DFT results

According to SevenNet-0 (machine-learned potential), Zr6CuBi2 (P-62m) has an average volume per atom of 23 Å^3/atom.
At the DFT (r2SCAN) level, CoAgInBi (Pmn21) (uniaxial [100] strain of -2.25%) shows a longest In bond length in the first coordination shell of 2.829 Å and a ⟨ε⊥⟩ of 0.993 %.
At the AM05 level, Pd3Ga7 (Im-3m) (remark: doubtful) shows a density of states within about 0.4 eV of the Fermi energy of 0.274 states/eV per atom.
At the hybrid DFT (HSE06) level, NiAg (Pmma) (spins antiparallel between neighbouring (010) planes) shows a magnetization M of 0.0 μB/atom.
At the PET-OMat-S (machine-learned potential) level, CaNi3Si2 (P6/mmm) (+1% (10-10) biaxial strain) shows a strain-induced change in total energy of 2.129 meV per atom and a mean biaxial stress (tension positive) of 2.404 GPa.
At the PET-OMat-S (machine-learned potential) level, SnGe11Si2 (R3m) shows an average volume per atom of 24 Å^3/atom.
At the DFT-PBEsol level, BaMgAgGa (R3m) shows a density of states within about 0.2 eV of the Fermi energy of 0.637 states/eV per atom and an average Fermi velocity of 3.492 10⁵ m/s.
At the DFT-PBEsol level, Sr3SiO (Pnma) (remark: doubtful: the gap is so narrow that the bands may be inverted) shows a direction-averaged hole mass mh (harmonic mean) of 0.149 m₀.